DFT results

According to DFT-r2SCAN, the monoclinic In3GaPSb3 (010) surface (Cm) (film thickness 8.8 Å) has an ionisation energy of 4.94 eV.

According to DFT-PBEsol, the hexagonal NaO (11-20) surface (P63/mmc) (film thickness 5.5 Å) has an ionisation energy of 3.14 eV.